Calculated properties

Crystal & Symmetry & Functional & Remark & Enthalpy of mixing ΔH_mix from the P42/mnm end members Ti2N and V2N [meV per atom] \\
\hline
TiV3N2 & Imma & GFN1-xTB (tight binding) & doubtful: the cell and its end members may not have kept one structure & -273.4 \\